Ni₇Cu₅ (Pmm2) / r2SCAN / density ρ: 9.30 g/cm³ / energy relative to the most stable decomposition products: 39 meV per atom / atomization energy per atom: 4.28 eV atom⁻¹ / DOS at the Fermi level: 0.81 per eV per atom
ThGe2 (Cmcm), no spin / r2SCAN / density ρ: 8.86 g/cm³ / atomization energy per atom: 5.21 eV atom⁻¹ / DOS at the Fermi level: 0.328 per eV per atom [experiment: ThGe2 (ZrSi2 type, Cmcm): density = 8.64 g/cm³ (pycnometry)]